monoclinic hafnia, Ba–F complex (Ba_Hf–F_O), charge 0, spin 1/2, on the O site with 3 Hf at a mean 2.08 Å, about C1 symmetry, nucleus: Hf with 7 O at 1.98 to 2.36 Å, 2.27 Å from the atom with the most spin by r2SCAN on HSE06 geometries (remark: this charge is never the stable one; the isotropic part lacks core polarization) -> isotropic ¹⁷⁷Hf hyperfine coupling a -19.1 MHz, axial ¹⁷⁷Hf hyperfine coupling b (A∥ = a + 2b) -0.58 MHz
HZO (Pc), W–vacancy complex (W_Hf–V_O), polar orthorhombic phase, Hf and Zr in alternate (001) planes, charge 0, spin 1, on the O site with 2 Hf and 2 Zr at a mean 2.19 Å, about C1 symmetry, nucleus: Hf with 7 O at 2.05 to 2.25 Å, 3.49 Å from the atom with the most spin by PBEsol on HSE06 geometries (remark: hardly checked against measurements for such a metal; the isotropic part lacks core polarization) -> isotropic ¹⁷⁷Hf hyperfine coupling a 8.20 MHz, axial ¹⁷⁷Hf hyperfine coupling b (A∥ = a + 2b) 0.47 MHz